DFT results

## HfScCoNi in No. 38
GGA-PBEsol results
v_t (polycrystal): 2.013 km s⁻¹
Debye temperature (elastic): 271.1 K